- lithium bismuth fluoride Li3BiF6 in Pmn21, #31: DFT-r2SCAN ρ_calc 5.16 g/cm³, E_hull (compound itself excluded from the hull) 39 meV atom⁻¹, E_coh per atom 4.14 eV per atom
- manganese ruthenium chloride MnRuCl6 in R3, #146: r²SCAN+rVV10 ρ_calc 3.40 g/cm³, E_hull (compound itself excluded from the hull) -16 meV atom⁻¹, E_coh per atom 3.39 eV per atom, density of states at the Fermi level 0.36 per eV per atom
- BrNaTeYb in P4/mmm, #123: r²SCAN+rVV10 ρ_calc 5.80 g/cm³, E_hull (compound itself excluded from the hull) 76 meV atom⁻¹, E_coh per atom 3.58 eV per atom
- copper magnesium oxide Cu2MgO4 in C2/m, #12: DFT-r2SCAN ρ_calc 5.07 g/cm³, E_hull (compound itself excluded from the hull) 60 meV atom⁻¹, E_coh per atom 4.22 eV per atom
- zirconium iridium platinum hydride ZrIrPtH7 in C2/m, #12: DFT-r2SCAN ρ_calc 8.07 g/cm³, E_hull (compound itself excluded from the hull) 90 meV atom⁻¹, E_coh per atom 3.72 eV per atom, density of states at the Fermi level 0.09 per eV per atom
- Br2PdRhSe2 in C2/m, #12: r²SCAN+rVV10 ρ_calc 6.25 g/cm³, E_hull (compound itself excluded from the hull) 4 meV atom⁻¹, E_coh per atom 3.59 eV per atom
- Ir9Sn5B4 in P-62m: DFT-PBE ρ_calc 13.80 g/cm³, E_hull (compound itself excluded from the hull) 25 meV atom⁻¹, E_coh per atom 6.17 eV per atom, density of states at the Fermi level 0.19 per eV per atom
- strontium manganese tantalum oxide Sr2MnTaO6 in I4/m, #87: DFT-r2SCAN ρ_calc 6.75 g/cm³, E_hull (compound itself excluded from the hull) -30 meV atom⁻¹, E_coh per atom 6.23 eV per atom
- N2OTa2 in Pnma, #62: DFT-r2SCAN ρ_calc 13.48 g/cm³, E_hull (compound itself excluded from the hull) 66 meV atom⁻¹, E_coh per atom 7.45 eV per atom
- intermetallic LaNi2Ru3 in P6/mmm, #191: DFT-PBEsol ρ_calc 9.91 g/cm³, density of states at the Fermi level 1.15 per eV per atom
- strontium cobalt tungstate in P-1, #2: r²SCAN+U ρ_calc 6.83 g/cm³, E_hull (compound itself excluded from the hull) -37 meV atom⁻¹
- lanthanum titanium oxynitride in P212121, #19: DFT-PBE ρ_calc 6.14 g/cm³, E_hull (compound itself excluded from the hull) 42 meV atom⁻¹, E_coh per atom 6.90 eV per atom
- potassium sodium phosphide KNa2P in Pmmn, #59: LAK ρ_calc 1.76 g/cm³, E_hull (compound itself excluded from the hull) 25 meV atom⁻¹
- cesium tetrachloroaluminate in I-4, #82: DFT-r2SCAN ρ_calc 2.67 g/cm³, E_hull (compound itself excluded from the hull) 9 meV atom⁻¹, E_coh per atom 3.66 eV per atom
- HfCo3 in Pm-3m: DFT-PBE ρ_calc 11.38 g/cm³, E_hull (compound itself excluded from the hull) 84 meV atom⁻¹, E_coh per atom 5.57 eV per atom, density of states at the Fermi level 1.18 per eV per atom
- yttrium magnesium vanadium oxide Y2MgVO6 in P21/c, #14: r²SCAN+U ρ_calc 5.22 g/cm³, E_hull (compound itself excluded from the hull) 7 meV atom⁻¹